First-principles data

Calculations on the gas-phase reaction Nb(NEt2)5 → Nb(NHEt)(NEt2)4 + C2H4 with PBE0-D3(BJ) (remark: not checked against measurements) yield an enthalpy of activation at 298 K (one step) of 261.6 kJ mol⁻¹ and a ΔS^‡ for one step at 298 K, 1 bar of 3 J/(mol K).
Calculations on the He–F pair (neutral atoms, isolated) (interaction energy as a fraction of the bare internuclear repulsion, lowest state identified) with scalar-relativistic r²SCAN (remark: not checked against measurements) yield a screening function Φ(R = 1.2 Å) of 0.00989, a screening function Φ(R = 1.3 Å) of 0.00690, a screening function Φ(R = 1.4 Å) of 0.00476, a screening function Φ(R = 1.5 Å) of 0.00325, a screening function Φ(R = 1.6 Å) of 0.00218 and a screening function Φ(R = 1.8 Å) of 0.000939.
Calculations on gaseous InOBr⁺ (doublet, rearranged, cation of: bromooxoindium) with ωB97X-D3(BJ) yield an E_ZPE of 0.063 eV.
With r²SCAN + dilute-defect thermodynamics with r²SCAN vibrations, we obtain for an Al-site vacancy (VAl) in Mo3Al (space group Pm-3n) (remark: this method missed its lab check on diffusion in compounds) a lg cd at thermal equilibrium, 400 °C, stoichiometric material, cd per lattice site of -22.8, a log10 of the equilibrium defect concentration per lattice site at 400 °C with 0.2 at.% excess Al of -27.8 and a log10 of the equilibrium defect concentration per lattice site at 400 °C with 0.2 at.% excess Mo of -17.8.
Calculations on wurtzite AlN with 16.7% B and 16.7% Y on the cation sublattice (σ = 0, single SQS configuration, Al32B8Y8N48) with r²SCAN+rVV10 (remark: this method missed its lab check) yield a k_t² of 9.1 %.
With r2SCAN meta-GGA, we obtain for interstitial H in amorphous In-Ga-Zn oxide (In:Ga:Zn = 3:1:2) (charge -1, with H bonded to Ga at 1.56 Å, Zn at 2.13 Å, and 2.59 Å from the nearest O) (remark: a learned potential made the glass; this method's wavenumbers just missed their lab check) a highest harmonic vibrational frequency of H of 1897 cm⁻¹ and a Bader atomic charge of H of -0.39 e.
Calculations on V on C's site in 4H-SiC (space group P63mc) (4H polytype, quasi-cubic (k) C site, neutral, 3 unpaired electrons, V relaxed off the site, like an interstitial beside a vacancy, 1e20 defects/cm³, averaged over directions) with r²SCAN + T-matrix and Boltzmann transport (remark: this method missed its lab check; leaves out scattering by the defect's spin or reorientation) yield a κ_lat(200 K) of 295 W/mK, a κ_lat(400 K) of 123 W/mK and a κ_lat(600 K) of 84.3 W/mK.
With r2SCAN meta-GGA, we obtain for a Si dangling bond (backed by two Ge and one O) with added Cl near the interface of HfO2/SiO2 on Si0.75Ge0.25(001) strained to Si (Si0.75Ge0.25 side of interface 4, the lower (001) face of Si0.75Ge0.25 against SiO2, 0.4 Å in) (remark: one site in one model; shallow levels aren't counted; a lower structure may be missing) a charge state with the lowest formation energy at every Fermi level in the Si0.75Ge0.25 gap of 0.00 e.